| Crystal | Space group | Case | Functional | Harmonic mean of the directional hole effective masses [m0] |
|---|---|---|---|---|
| PNBrCl | Cm | 2 + 2 superlattice | MS1 | 4.820 |